* TaNiIr2 (space group I-4m2): HSE12s (remark: without LO-TO splitting) highest Γ-point phonon frequency 205 cm^-1
* TiTaWRu (space group P4mm): TPSS density of states N(E) averaged over approximately E_F ± 0.2 eV 0.604 states/eV per atom, mean Fermi speed 4.472 10⁵ m/s
* Zr2SiGeO8 (space group I-4m2), ε_biax = +1% in the (110) plane: r2SCANh computed VBM–CBM gap 6.08 eV
* MgTi4SnC2 (space group P-6m2): PBEsol+DMFT maximum dynamically screened moment of a d shell in the paramagnetic state 0.096 μB, largest instantaneous d-electron local moment 1.582 μB, effective mass enhancement 1.121